Calculated properties

Calculations on the Si_{Hf}-Si_{Hf} complex in hafnon (hafnium silicate) (charge +3, spin 3/2, about C1 symmetry, nucleus: Hf with 8 O at 2.04 to 2.33 Å, 4.05 Å from the atom with the most spin) with PBEsol on HSE06 geometries (remark: the isotropic part lacks core polarization) yield a ¹⁷⁷Hf isotropic hyperfine parameter a_iso of -7.75 MHz and a ¹⁷⁷Hf anisotropic hyperfine parameter b (A∥ = a + 2b) of -0.04 MHz.
Calculations on subsurface interstitial S under the Ni/Si-terminated NiSi(010) surface (axes b < a < c, 1.7 S atoms/nm², most stable site 2.15 to 4.3 Å deep) with rev-vdW-DF2 (remark: metastable, as a structure with a displaced host atom lies over 1 eV lower) yield a lowest of the three vibrational frequencies of S (host atoms fixed) of 301 cm^-1, a S vibrational frequency (second highest of three modes, frozen lattice) of 327 cm^-1 and a S vibrational frequency (highest of three modes, frozen lattice) of 371 cm^-1.
Calculations on a C atom (in CH3; bonded to 3 H, and to Si of the surface) of reacted AlMeCl2 (split into AlCl3 (with Cl from the slab, with no bond to the surface) and CH3 (on Si)) on chlorine-passivated Si(100)-2×1 surface with a single Cl on every dimer atom (coverage 0.85 per nm²) with r²SCAN+rVV10 (remark: other products may be lower) yield a C–H bond length of 1.09 Å, a bond length between adsorbate C and surface Si of 1.90 Å and a height above the topmost non-hydrogen atom of the adsorbate-free surface of -0.1 Å.
Calculations on an ordered monolayer of the amine C8H19N (R-NH2 → RNH2*, R = octyl) on bare GaN(10-10) surface with r²SCAN+rVV10 on rev-vdW-DF2 geometries (remark: this kind of calculation missed its lab check; at one density or more, protons moved, so the layer isn't quite the equation's product) yield a molecular areal density of lowest energy per molecule (candidates 2.43, 3.04 and 4.06) of 3.04 molecules/nm².
With r²SCAN with HSE06 band edges, we obtain for N_{O} in rhombohedral lanthanum aluminate in R-3c (remark: r2SCAN misplaces the host's 4f levels; the host's gap may be too narrow; this method missed its lab check) a transition level (3+/+) above Ev of 1.08 eV, a transition level (3+/+) below Ec of 4.23 eV, a donor level (+/0) above Ev of 1.41 eV, a donor level (+/0) below Ec of 3.91 eV, an acceptor level (0/-) above Ev of 2.05 eV and an acceptor level (0/-) below Ec of 3.27 eV.
With transition-state theory with Eckart tunneling on PW6B95-D3(BJ)//ωB97X-D3(BJ), we obtain for the protolysis of cyclopentadienyl(nitrosyl)nickel by HCOOH in the gas phase, giving Ni(HCOO)(NO) and cyclopentadiene (remark: the same calculation in ωB97M-V missed its lab check on rates; spin-contaminated; part of the path wasn't followed, so the barrier may be higher) a log10(k∞/cm³ molecule⁻¹ s⁻¹) at 100 °C of -24.5, a log10(k∞/cm³ molecule⁻¹ s⁻¹) at 200 °C of -22.1, a log10(k∞/cm³ molecule⁻¹ s⁻¹) at 300 °C of -20.5 and a log10(k∞/cm³ molecule⁻¹ s⁻¹) at 400 °C of -19.4.
With ωB97M-V//ωB97X-D3(BJ), we obtain for the gas-phase dissociative ionization e⁻ + As(OH)(OiPr)2 → As(OiPr)2⁺ + OH + 2 e⁻ (remark: not checked against measurements) a reaction threshold energy from thermochemistry at 0 K of 10.46 eV.
Calculations on an adsorbed Ag monomer on compressively strained Au(111) (1.5%, biaxial) with r²SCAN+rVV10 yield a nearest Au neighbor distance at the minimum-energy binding site of 2.71 Å, a vertical distance above the outermost atom of the clean surface, at the minimum-energy site of 2.11 Å, an atoms-in-molecules (AIM) charge at the lowest-energy site of 0.27 e, an abs(μ_spin) on the adatom (Hirshfeld, lowest site) of 0.00 Bohr magnetons and a ΔE(hcp − fcc) of 0.006 eV.